Computed values

## reaction Al(N(CH3)2)* → Al* + N(CH3)2* on Al-terminated γ-TiAl(110)
rev-vdW-DF2 results
remark: this method puts whole depositions too far uphill
surface reaction energy ΔE, each adsorbate in its own cell: 0.44 eV

## Al(CH3)3I(a) → Al(CH3)2I(a) + CH3(a) at the Al-terminated Al3Ti(110) surface
rev-vdW-DF2 results
remark: this method puts whole depositions too far uphill; an adsorbate has partly split
surface reaction energy ΔE, each adsorbate in its own cell: -0.38 eV

## *Al(CH3)Cl2 → *Al(CH3)Cl + *Cl over Mo(321)
RPBE//rev-vdW-DF2 results
remark: this method puts whole depositions too far uphill
surface reaction energy ΔE, each adsorbate in its own cell: -0.68 eV

## the reaction NH3* → NH2* + H* on Si-terminated hexagonal MoSi2(10-11)
RPBE//rev-vdW-DF2 results
remark: not checked against measurements
surface reaction energy ΔE, each adsorbate in its own cell: -0.54 eV

## the reaction CCH2CH2CHCCH2CHC* → CCH2CH2CCCH2CHC* + H* on Ir(211)
r²SCAN+rVV10//rev-vdW-DF2 results
remark: not checked against measurements
surface reaction energy ΔE, each adsorbate in its own cell: -0.73 eV

## the reaction CH3CH(CH3)NC(CH3)(O)NCH(CH3)CH3* → CH3CH(CH3)NC(CH3)O* + CH3CH(CH3)N* on Cu(111)
RPBE//rev-vdW-DF2 results
remark: not checked against measurements
surface reaction energy ΔE, each adsorbate in its own cell: -2.30 eV

## cyclo[CCCH2CHCHCHCH2CH]_ad + O_ad → cyclo[CCCH2CHCHCCH2CH]_ad + OH_ad on the (111) surface of Rh
optB88-vdW//rev-vdW-DF2 results
remark: not checked against measurements
surface reaction energy ΔE, each adsorbate in its own cell: 0.33 eV

## clean Si(001)-2×1 whose outermost atomic layer is As, reaction Bi (adatom) + As (top layer) → Bi (top layer) + As (adatom) (an adatom's exchange into the top layer), A = 2.36 nm² per surface cell
r²SCAN+rVV10 results
remark: not checked against measurements
reaction energy (ΔE_rxn): 0.77 eV
ΔE to the best-site product found: 0.62 eV

## decomposition of adsorbed Ti(NH)Cl2 to adsorbed TiCl2 and adsorbed NH on N/Ti-terminated TiN(100)
r²SCAN+rVV10//rev-vdW-DF2 results
remark: this method puts whole depositions too far uphill
surface reaction energy ΔE, each adsorbate in its own cell: 1.88 eV

## amorphous silicon nitride with 20 at.% incorporated H (SiN:H, simulated as Si44N62H26), reaction Si-N + HBr → Si-Br + H-N of one molecule with one Si-N bond, at one 1.79 Å bond picked for a low product and as typical, with the attacked Si bonded to 1 H and 3 N, and the leaving N to 1 H and 2 Si at angles of 109° and 136° to the bond
r²SCAN+rVV10 results
remark: this method missed its lab check on reaction energies; the glass is a bond-switching model; the molecule falls apart with no barrier; includes a lasting rearrangement of the glass
ΔE_r with respect to the isolated gas molecule and the empty glass host (exothermic if < 0): -1.27 eV

## amorphous SiO2 with 4.1 OH per nm², reaction [CHO2]* + HfCp(NMe2)3 → NMe2* + [CHO2]Hf(C5H5)(NMe2)2 (HfCp(NMe2)3 = (cyclopentadienyl)tris(dimethylamido)hafnium) at a full inhibitor layer of HCOOH (bound by HCOOH + OH* → CHO2* + H2O; 4.1 per nm²), less one molecule per cell,, 1.45 nm² cell
ωB97M-V//r²SCAN+rVV10 results
remark: not checked against measurements; one patch of a glass that a learned potential made; the slab has a lower form
reaction energy to the adsorbed products, relative to the separated reactants: -1.03 eV

## W(110) with a terrace Cl coverage of 0.9 nm⁻², etch step *WCl4 + *Cl → WCl5(g) (the W is an adatom, and takes Cl from the terrace), surface area of 1.13 nm² per cell
RPBE//r²SCAN+rVV10 results
remark: not checked against measurements; its electronic state is in doubt
reaction energy to the adsorbed product in its lowest form found: 0.63 eV